First-principles data

| Formula | Space group | System | experiment | Method | Remark | Result |
|---|---|---|---|---|---|---|
| ZrTi2N3 | I4/mmm | (110) surface, 6.5 Å film | - | r2SCAN | - | vacuum work function 2.42 eV |
| L10 NiPt | P4/mmm | (110) surface, 7.7 Å film | - | LDA (VWN) | - | electronic density of states near the Fermi level (within about 0.2 eV) 1.770 states/eV per atom; electron spin polarization in an energy window around EF -46.66 %; largest single-site spin moment (m_max) 0.743 μ_B |
| In₂S₂Se | C2 | (100) surface plane, film thickness 19.8 Å | - | PBEsol+D3(BJ) | doubtful: it includes the strain energy of another functional's geometry | surface energy 0.66 J/m² |
| Y₂HfGeO₇ | Cm | (010) surface plane, film thickness 4.6 Å | - | PBE | - | E_vac − E_CBM 1.73 eV |
| Cd₄SSe₃ | P3m1 | neutral vacancy on the S sublattice (V_{S}), 32-atom supercell, referenced to the pure elements | - | PET-OMat-S (machine-learned potential) | - | formation energy E_f 2.62 eV |
| Ge₃C | P3m1 | (112̄0) surface plane, film thickness 3.6 Å | - | LDA | - | vacuum work function 4.61 eV |
| Pt₂GeSi | Pmn2₁ | (100) surface plane, film thickness 3.7 Å | - | PBE | - | surface energy 0.84 J/m² |
| tetragonal HfO₂ | - | - | HfO2 (phase not stated): band gap 5.5 eV | HSE06@PBE | - | calculated Eg 6.33 eV |
| TiHfGe2Si2 | F222 | - | - | PBE | - | calculated Eg 0.00 eV |
| Tl₂PbSnTe₄ | C2/m | (100) surface plane, film thickness 22.2 Å | - | PBEsol | - | surface energy 0.31 J/m² |
| AgGaSn₂O₆ | R3 | neutral native Sn interstitial (Snᵢ), 40-atom supercell, referenced to the pure elements | - | SevenNet-l3i5 (machine-learned potential) | - | formation energy E_f 3.61 eV |
| Ga₄AlAs₅ | Cm | (010) surface plane, film thickness 6.0 Å | - | PBEsol | - | E_vac − E_CBM 4.89 eV |
| SnSi₅ | P3m1 | substitutional Co on the Si site (Co_{Si}) (site 3 of 5), 1-in-20 replacement | - | PBE | - | lattice parameter a 3.978 angstrom; c lattice constant 9.731 angstrom; average nearest-neighbor distance at the 4-coordinate dopant site 2.222 angstrom; change in average atomic volume -2.278 % |
| Sn₃Pb₅S₂Se₂Te₄ | P1 | - | - | MACE-MPA-0 (machine-learned potential) | - | cell volume per atom 31.5 Å³ per atom |
| Li₃CrO₄ | Pmn2₁ | neutral antisite Li on the Cr sublattice (Li_{Cr}), 32-atom supercell | - | PBE+U | - | total magnetization of the cell 1 μ_B; largest single-site spin moment (m_max) 0.390 μ_B |
| Ti₂SiGe | C2/m | (100) surface plane, film thickness 8.7 Å | - | PBEsol | - | vacuum work function 3.79 eV |
| Sr₂PdO₃ | Immm | (001) surface plane, film thickness 6.4 Å | - | rev-vdW-DF2 | - | VBM depth below vacuum 3.14 eV |
| AuCuSn₈ | C222 | (100) surface plane, film thickness 6.7 Å | - | PBE | - | electronic density of states near the Fermi level (within about 0.2 eV) 0.395 states/eV per atom |
| Ga₅AlN₄As₂ | P3m1 | substitutional O on the N site (O_{N}) (site 2 of 4), 1-in-12 replacement | - | LAK | - | calculated energy gap between occupied and unoccupied states 0.000 eV |
| Mg₄HfTiO₈ | C2/m | neutral antisite Ti on the Mg sublattice (Ti_{Mg}) (4-fold site), 28-atom supercell, referenced to the pure elements | - | PBEsol | doubtful | formation energy E_f 0.89 eV |
| InGa₂PAs₂ | I4̄m2 | - | - | PET-OMat-S (machine-learned potential) | - | cell volume per atom 24.6 Å³ per atom |
| InGaAlAs₃ | P3m1 | (112̄0) surface plane, film thickness 6.2 Å | - | HSE06 | - | VBM depth below vacuum 5.54 eV |
| SiSn | Amm2 | (010) surface, 6.4 Å film, hydrogen-capped | - | r²SCAN+D3(BJ) | - | VBM depth below vacuum 4.46 eV |
| In6P3SbAs2 | P31m | (10-10) surface, 19.2 Å film | - | PBE+D3(BJ) | - | E_vac − E_CBM 3.99 eV |
| MnZnTe2 | P-3m1 | - | - | PBE | - | cell volume per atom 24.3 Å³ per atom |
| Sr₂MgReO₆ | Fm3̄m | - | - | PBE | doubtful | electronic density of states near the Fermi level (within about 0.4 eV) 0.321 states/eV per atom; electron spin polarization in an energy window around EF 58.66 % |
| MoReSn2S8 | P3m1 | neutral S-on-Sn antisite (site 2 of 2), 36-atom cell, from the pure elements | - | PET-OMAD-S (machine-learned potential) | doubtful: it includes the strain energy of another functional's geometry | formation energy E_f 1.75 eV |
| Cd₂NF | R3̄m | neutral vacancy on the Cd sublattice (V_{Cd}), 28-atom supercell, referenced to the pure elements | - | LDA | doubtful: it includes the strain energy of another functional's geometry | formation energy E_f 1.46 eV |
| HfSiC₂ | R3m | substitutional Ga on the Si site (Ga_{Si}), 1-in-7 replacement | - | WC | - | calculated widest gap in the density of states around EF 1.260 eV; calculated energy gap between occupied and unoccupied states 0.000 eV |
| Cu₂CdSnO₄ | C2/m | - | - | MACE-MPA-0 (machine-learned potential) | without LO-TO splitting | highest-frequency Γ mode without LO–TO splitting 586 cm^-1 |
| Pb₃Zr₂TiO₉ | Cm | - | - | PBE | - | cell volume per atom 14.3 Å³ per atom |
| NbCo₆Ge₆ | P6/mmm | (101̄1) surface plane, film thickness 7.5 Å | - | r2SCAN | - | vacuum work function 4.91 eV |